InGa2AlAs4 (space group C2/m), neutral As-on-Ga antisite, 32-atom cell / BEEF-vdW / DOS near E_F (about ±0.4 eV) 0.364 states/eV per atom
hcp Rb (space group P6₃/mmc), neutral monovacancy, 36-atom cell / r2SCAN / DOS near E_F (about ±0.4 eV) 0.850 states/eV per atom
TaWGe (space group P31m), Nb substituting for Ta, 1 in 9 / optPBE-vdW / DOS near E_F (about ±0.4 eV) 0.430 states/eV per atom
InAlTe₃ (space group R3m) / HSE06 / DOS near E_F (about ±0.4 eV) 0.208 states/eV per atom
HfZrMoN₃ (space group P6̄m2), Nb-on-Zr substitution (site 1 of 2), 1 in 8 / PBEsol / DOS near E_F (about ±0.4 eV) 0.515 states/eV per atom
Ga2Mg3Bi3 (space group Fmmm) / HSE06 (remark: doubtful) / DOS near E_F (about ±0.4 eV) 0.385 states/eV per atom
Nb₇AlB₆ (space group P1̄), far pair / r²SCAN+D3(BJ) / DOS near E_F (about ±0.4 eV) 0.246 states/eV per atom
Sr3CaAl8 (space group P3m1), Sn substituting for Al (site 1 of 4), 1 in 24 / HSE06 / DOS near E_F (about ±0.4 eV) 0.413 states/eV per atom